Simulation summary

V2AlC MAX phase in P63/mmc, -1.5% biaxial strain in the (10-10) plane; HSE06; calculated bandgap energy 0.00 eV; vs observed: unstrained V2AlC (MAX phase, P63/mmc): band gap = 0 eV (a metal, no gap)
tetragonal Ag₃PdTi₄ in P4/mmm, no. 123; WC; calculated bandgap energy 0.00 eV
trigonal MgCO₃ in P321, no. 150, -1% uniaxial strain parallel to [0001]; LDA; calculated bandgap energy 4.75 eV
CuAu-ordered Ga₀.₅Al₀.₅N, [100], [001] shear strain component = +3.38%; HSE06; calculated bandgap energy 4.14 eV